First-principles data

At the Hartree-Fock level, the point defect Cd_Au in RbKAuAs (Ama2) (substituted fraction x = 1/8) (remark: doubtful: the k-mesh, or the interpolation on it, may be too coarse) shows a net spin magnetic moment per cell of 1 Bohr magnetons and a largest local magnetic moment (spin contribution) of 0.085 Bohr magnetons.

According to r2SCAN, a freestanding sheet of ordered SnSe₁.₅S₀.₅ (remark: doubtful: the cell and its end members may not have kept one structure) has an E_mix (reference: SnS₂ and SnSe₂ sheets of the same type) of 5.159 meV atom⁻¹.

According to SevenNet-0+D3(BJ) (machine-learned potential), Ba₃SiS₅ (P4̄3m) has an isotropic Poisson ratio (VRH) of 0.339, a longitudinal sound velocity vl (polycrystalline) of 4.091 km/s, a polycrystalline transverse sound velocity of 2.021 km/s and a ΘD (elastic) of 215.1 K.

According to HISS, the (110) surface of V8Ir (I4/mmm) (12.6 Å film) has an electron work function of 4.97 eV.

At the LDA+U level, BaV₂O₆(010) (P2₁/c) (10.6 Å thick film) shows an electron affinity χ of 4.19 eV.

At the PBEsol level, CsHg₂GaSe₄ (I222) shows a polycrystalline transverse sound velocity of 1.214 km/s and a ΘD (elastic) of 127.5 K.

According to r2SCAN, ordered W₀.₆Mo₀.₄Si₂ (I4/mmm) has a mean density of states in a window of roughly ±0.4 eV centred on EF of 0.099 states/eV per atom.

According to PBEsol+DMFT, VWMoRu (F4̄3m) has a largest screened d-shell local moment in the paramagnetic phase of 0.278 Bohr magnetons, a largest instantaneous d-shell moment m_inst of 1.868 Bohr magnetons and a quasi-particle mass in units of the bare band mass of 1.195.

According to r2SCAN, a neutral Si interstitial in MoSiC2 (R3m) (28-atom cell, from the pure elements) has a formation enthalpy of 0.81 eV.

At the LDA level, Ir₃Ni(100) (I4/mmm) (9.4 Å thick film) (remark: doubtful: it includes the strain energy of another functional's geometry) shows a surface formation energy of 3.66 J/m2.

At the r2SCAN level, the point defect Tl_Cd in ordered Mg₀.₇₅Cd₀.₂₅S (P4̄3m) (substituted fraction x = 1/8) shows a substitution energy of 1.84 eV.

At the SevenNet-0 (machine-learned potential) level, FeNb₂O₆ (C2/m) shows a Hill shear modulus of 44.54 GPa, a VRH Young's modulus of 118.0 GPa, an isotropic Poisson ratio (VRH) of 0.324, a longitudinal sound velocity vl (polycrystalline) of 5.976 km/s, a polycrystalline transverse sound velocity of 3.047 km/s and a ΘD (elastic) of 432.4 K.

According to r2SCAN, a neutral Hf interstitial in Hf2ZnC (P21/m) (32-atom cell) has a mean density of states in a window of roughly ±0.4 eV centred on EF of 0.352 states/eV per atom.

According to LDA, Ba₃Si₂GeO₉ (R3̄m) has a hole effective mass (harmonic mean over directions) of 1.447 m_0.

At the HSE12s level, the neutral point defect V_Ti in TiCoAl (I4mm) (simulation box of 27 atoms) shows a mean density of states in a window of roughly ±0.4 eV centred on EF of 0.493 states/eV per atom.

At the optB88-vdW level, Ca₂Ir₃Rh (R3̄m) shows a mean density of states in a window of roughly ±0.4 eV centred on EF of 0.965 states/eV per atom.

At the r2SCAN level, In₄Al₂P₃Sb₃ (R3) shows an average volume per atom of 28.2 Å^3/atom.

At the r2SCAN level, MnCo₅Zn₂(100) (I4/mmm) (10.0 Å thick film) shows a mean density of states in a window of roughly ±0.2 eV centred on EF of 0.631 states/eV per atom, a DOS spin polarization near EF of -44.99 % and a largest local magnetic moment (spin contribution) of 3.831 Bohr magnetons.

According to PBEsol+DMFT, a (0001) slab of Fe₂Co₃ (t_film ≈ 10 Å, surface ∥ parent {111}_cubic) (remark: not the ground state) has a largest screened d-shell local moment in the paramagnetic phase of 1.903 Bohr magnetons, a largest instantaneous d-shell moment m_inst of 2.459 Bohr magnetons and a quasi-particle mass in units of the bare band mass of 2.978.

At the AM05 level, the point defect Hf_Bi in Y₂BiO₂ (I4/mmm) (substituted fraction x = 1/5) shows a mean density of states in a window of roughly ±0.4 eV centred on EF of 0.270 states/eV per atom.

According to r2SCAN, Cu3SbSe4 (I-42m) has a mean density of states in a window of roughly ±0.4 eV centred on EF of 0.339 states/eV per atom.

According to PBEsol, ScZr₂Bi (Cmcm) (remark: without LO-TO splitting) has a highest optical phonon frequency at Γ of 220 cm⁻¹.

According to r2SCAN, CsRbMnI6 (F-43m) has a Hill shear modulus of 3.35 GPa, a VRH Young's modulus of 9.18 GPa, a largest local magnetic moment (spin contribution) of 3.707 Bohr magnetons, an enthalpy of mixing ΔH_mix from the Fm3̄m end members Rb₂MnI₆ and Cs₂MnI₆ of 0.871 meV atom⁻¹ and an isotropic Poisson ratio (VRH) of 0.370.

At the PBEsol level, HfVGe(100) (P4/nmm) (7.3 Å thick film) shows a mean density of states in a window of roughly ±0.2 eV centred on EF of 0.961 states/eV per atom.